4H-SiC(0001), with one H on each top Si atom, after adsorbing 2.0 HF per nm², 0.98 nm² cell | r2SCAN+rVV10 (remark: a rebuilt layer, which a real surface needn't reach; on the hexagonally stacked one of this polytype's two terraces) | ⟨q_Bader⟩, added H, CN_C = 1: 0.00 e | mean H-C bond distance for added H coordinated to 1 C: 1.082 Å
gaseous InMe3(C2H4), name: (ethylene)trimethylindium | ωB97M-V//ωB97X-D3(BJ) (remark: not checked against measurements) | IP_vert: 8.76 eV | adiabatic IP: 7.73 eV | adiabatic electron affinity EA_ad: 0.32 eV | vertical photodetachment energy of the anion: 1.69 eV
TiSb2 (I4/mcm), r2SCAN structure | PBEsol + Boltzmann transport with a constant relaxation time (remark: the same calculation in r2SCAN missed its lab check on Hall coefficients for a constant mean free path) | ordinary Hall coefficient R_0 at 295 K in a weak field parallel to a (negative for electron-like carriers): -52.6 ×10⁻¹⁰ m³/C | ordinary Hall resistivity per unit field ρ_H/B at 295 K for weak B along c (negative for electron-like conduction): 40.8 ×10⁻¹⁰ m³/C | direction-averaged ordinary low-field Hall coefficient R_H at 295 K (negative for electrons): -21.5 ×10⁻¹⁰ m³/C
gas-phase ligand exchange between HfCl₄ and AlH(CH₃)₂ to form HfHCl₃ and Al(CH₃)₂Cl | collision-limit rate theory on ωB97M-V//ωB97X-D3(BJ) (remark: not checked against measurements; no saddle was found, and the real rate may be far lower) | log10 of an upper bound on the high-pressure-limit rate coefficient in cm³ molecule⁻¹ s⁻¹ at 100 °C: -12.0 | log10 of an upper bound on the high-pressure-limit rate coefficient in cm³ molecule⁻¹ s⁻¹ at 200 °C: -11.3 | log10 of an upper bound on the high-pressure-limit rate coefficient in cm³ molecule⁻¹ s⁻¹ at 300 °C: -10.8 | log10 of an upper bound on the high-pressure-limit rate coefficient in cm³ molecule⁻¹ s⁻¹ at 400 °C: -10.4
amorphous In-Ga-Zn-O (In:Ga:Zn = 2:1:2), O atom (bonded to 2 In and 1 Zn; to 3 In and 1 Zn without the defect; 3.57 Å from the defect) at interstitial H (charge -1; as a hydroxyl; nearest metals In at 2.6 Å, Zn at 2.7 Å, In at 2.7 Å, In at 2.7 Å and In at 2.8 Å) | HSE06 on r2SCAN geometries (remark: such values missed their lab check; a learned potential made the glass; it may ionize in a larger cell; metals trap two of the electrons, and in HSE06 such forms are almost never as stable as charge +1; includes a lasting rearrangement of the glass; the sign means little, as η is near 1) | ¹⁷O C_Q: 2.50 MHz
zinc-blende GaSb (F-43m), H on Sb's site, in the growth that favours it most, with chemical potentials relative to the elements of -0.71 eV for H and -0.42 eV for Sb | r2SCAN+rVV10 with HSE06 band edges (remark: an unsure finite-size correction; not checked against measurements) | formation energy (charge +2, Fermi level at VBM): 3.08 eV | formation energy (charge 0, Fermi level at VBM): 3.23 eV | formation energy (charge -1, Fermi level at VBM): 3.80 eV | formation energy (charge -2, Fermi level at VBM): 3.97 eV | formation energy (charge -4, Fermi level at VBM): 6.28 eV | formation energy with the Fermi level at midgap: 3.09 eV
fluorine outdiffusion at the molybdenum (110) surface, 1.8 F atoms/nm², from its most stable site 2.15 to 4.3 Å deep to that on the surface | RPBE + harmonic transition-state theory on rescaled rev-vdW-DF2 geometries and vibrations (remark: not checked against measurements) | log₁₀ k (T = 200 °C, k in s⁻¹): 4.0 | log₁₀ k (T = 300 °C, k in s⁻¹): 5.6 | log₁₀ k (T = 400 °C, k in s⁻¹): 6.7
gaseous ZnMe(NSi2H6), name: (disilylamido)(methyl)zinc | ωB97M-V//ωB97X-D3(BJ) | E(cation, optimized) − E(cation, neutral geometry): -0.50 eV